Simulation summary

Ag8Te3Se (P1) was studied in DFT-PBEsol, where its compression modulus equals 63 GPa.